First-principles data

According to rev-vdW-DF2, Pb4GeSn3 (space group P-43m) has a density of states N(E) averaged over approximately E_F ± 0.2 eV of 0.188 states/eV per atom.

At the PBEsol level, C1 Si1 Y3 (space group Pm-3m) shows a density of states N(E) averaged over approximately E_F ± 0.2 eV of 0.409 states/eV per atom, a G_VRH of 68.56 GPa, an E_VRH of 164.5 GPa, an elastic stiffness constant C11 of 212.6 GPa, an elastic stiffness constant C12 of 30.77 GPa and an elastic stiffness constant C44 of 56.70 GPa.